intermetallic MgLa$_{3}$Al$_{2}$ (P$\bar{3}$m1, trigonal), Sr$_\text{La}$ (next to 4 Al and 4 Mg), on 1 of 18 sublattice sites by OFR2 (remark: doubtful: it includes the strain energy of another functional's geometry) -> substitution energy 0.50 eV
Co2TiSnO6 (R3) by r²SCAN -> cell volume per atom 10.8 Å^3/atom